With HSE, we obtain for a P-for-S substitution (P_S) (site 1 of 3) in La₃MnGaS₇ (P6₃) (1/14 substitution) (remark: not the ground state; doubtful: it includes the strain energy of another functional's geometry) an energy of substitution of 3.3 eV.
With r2SCAN+SOC, we obtain for the neutral H interstitial (Hᵢ) in Ti₂NbSi₆ (C222) (36-atom supercell, referenced to the pure elements) (remark: doubtful: it includes the strain energy of another functional's geometry) a formation energy E_f of 0.2 eV.
Calculations on the (001) facet of LaZr₈ (I4/mmm) (t_film = 6.8 Å) with r²SCAN yield a work function φ of 3.4 eV.
With r²SCAN, we obtain for CuAgCdGeSe2Te2 (P1) a V/N of 27 Å³/atom.
With GGA-PBEsol, we obtain for CsRbInBr₅ (Pmmm) an average ε_∞ of 3.151 and a n_∞ (orientational average) of 1.775.
With r2SCAN+D4, we obtain for the (001) surface of BiAlO3 (Pcca) (14.7 Å film) an IP of 5.9 eV.
With r²SCAN, we obtain for Rh2PdCu9 (P4/mmm) a density of states within about 0.4 eV of the Fermi energy of 0.669 states/eV per atom.
Calculations on Mg₄In₅Ga (P-1) with HSE yield a density of states within about 0.2 eV of the Fermi energy of 0.324 states/eV per atom.
With PBEsol+DMFT, we obtain for V₃WO₈ (Immm) a largest long-lived d-shell local moment in the paramagnetic state of 1.917 μB and an instantaneous d-shell moment (maximum over sites) of 2.216 μB.
With r²SCAN, we obtain for an Y-for-La substitution (Y_La) in La₂Au₃GaAl₄ (C222) (1/6 substitution) an energy of substitution of 0.3 eV.
Calculations on EuZn2Sn2 (P4/nmm) with HISS yield a density of states within about 0.2 eV of the Fermi energy of 0.134 states/eV per atom, a spin polarization near E_F of 3.54 % and a maximum atom-resolved spin moment of 7.009 μB.
With PBEsol0, we obtain for neutral antisite S on the Se sublattice (S_Se) (site 2 of 4) in Sn₄S₃Se₄Te (Pm) (24 atoms/cell) a calculated largest energy gap near the Fermi level of 0.912 eV and a calculated ε(lowest unoccupied) − ε(highest occupied) of 0.912 eV.
With SG4, we obtain for the (11-20) facet of BaAuSn (P-6m2) (t_film = 12.2 Å) (remark: doubtful: it includes the strain energy of another functional's geometry) a surface energy γ of 0.8 J/m^2.
With r²SCAN, we obtain for the (100) surface of Pd8Au (I4/mmm) (16.5 Å film) a mean nearest-neighbour (NN) spacing of 2.731 angstrom, a film thickness (nucleus to nucleus) of 15.12 angstrom and a minimum atomic pair distance r_min of 2.682 angstrom.
Calculations on the (110) surface of MgTiIrAl (F-43m) (8.8 Å film) with LDA (remark: doubtful: it includes the strain energy of another functional's geometry) yield a surface energy γ of 2.0 J/m^2.
Calculations on Be₂H₃BO₅ (P1) with rVV10 (remark: doubtful) yield a directionally averaged hole effective mass (harmonic mean) of 3.403 m_e.